Computed values

We ran r2SCAN on Gd7O12 (R-3) (at 600 K) and found that its cubic force at classical thermal amplitudes (% of harmonic) is 28, its percent of heat-carrying phonon scattering due to four-phonon processes is 7 and its coherence contribution to lattice thermal conductivity in percent is 30. We ran r2SCAN+U on La2MnO6 (C2/c) (at 300 K) and found that its median mean free path of heat carriers is 20 nm, its thermal-conductivity-weighted median phonon group velocity is 2.5 km s⁻¹ and its median relaxation time τ of the heat carriers is 6.9 ps. When IrCaO3 (Pnma) is calculated with r2SCAN, the O a-axis RMS displacement at 298 K is 0.080 angstrom, the rms displacement of O along the b axis at 298 K is 0.082 angstrom and the rms displacement of O along c at 298 K is 0.079 angstrom. When Ba3V2O18P4 (P-1) is calculated with r2SCAN, the upper limit of the phonon spectrum is 1185 1/cm, the highest longitudinal-optic mode frequency at the Brillouin zone centre is 1185 1/cm, the average phonon frequency ⟨ω⟩ is 457 1/cm, the Debye characteristic temperature from the first moment of the phonon spectrum is 877 K, the width of the largest phonon bandgap is 194 1/cm and the zero-point energy correction is 85.0 meV per atom.